Computed values

When Al3Sc (L12, Cu3Au structure type), Σ5 (310)[001] symmetric tilt GB, Ru on Sc site (X_Sc substitutional at the GB, distance to GB plane 0.5 Å, one X atom per 1.06 nm²) is calculated with DFT (r2SCAN) (remark: not checked against measurements; the solute relaxes over 1 Å off that site), the solute segregation energy, referenced to a substitutional site in bulk Al3Sc (negative values favour segregation) is -1.08 eV.